DFT results

Compound & Space group & Case & Functional & Result \\
\hline
Ge$_4$SeTe$_3$ & No. 6 & - & WC & theoretical direct band gap 0.400 eV \\
PbZnCu$_2$S$_2$Se$_2$ & No. 42 & - & r²SCAN & bulk modulus 64 GPa \\
Mn$_4$PbSe$_2$Te$_3$ & No. 119 & fixed PbCd$_4$Se$_2$Te$_3$ cell & PBEsol & total magnetic moment per atom 2.00 μB/atom \\
HfGe$_3$O$_8$ & No. 2 & P$\bar{1}$ site ordering, fraction of unlike pairs = 46% & PBEsol & volume 10.0 Å3/atom \\
Sn$_2$MnMo$_3$C$_2$ & No. 156 & fixed Mo$_3$MnGa$_2$C$_2$ cell & PBEsol & DOS within ~0.2 eV of E$_F$ 0.590 states/eV per atom; spin polarisation near the Fermi level -4.88 %; largest atomic spin magnetic moment 0.305 μ_B \\
SnPbS$_2$ & No. 38 & +1% biaxial strain in (001), no Poisson relaxation & rVV10 & CBM effective mass 0.16 m_0 \\
monoclinic benzene (C$_6$H$_6$) & - & - & LDA & CBM effective mass 1.23 m_0 \\
Sn$_4$Au$_2$PdCo & No. 12 & ε$_{biax}$ = -2.4% in the (100) plane & r²SCAN & volume 19.8 Å3/atom \\